Calculated properties

r2SCAN+rVV10 run on free-standing (001) slab of polar orthorhombic (Pca21) ZrO2 with 6 cation layers, polar axis c, with 1 × (3 O replaced by 2 N) on each face per 27 Å² cell, faces named by its polarization as cut (remark: not checked against measurements; the film left that phase as it relaxed, and what it became depends on the search) finished: surface excess stress per side of the slab, parallel to the 5.06 Å cell axis (negative if compressive) = -3.98 N/m, excess in-plane normal force per unit width per face perpendicular to the 5.06 Å cell edge (positive in tension) = -1.09 N/m, excess shear stress abs(σ12) per slab surface (axis 1 along the 5.06 Å lattice vector) = 3.90 N/m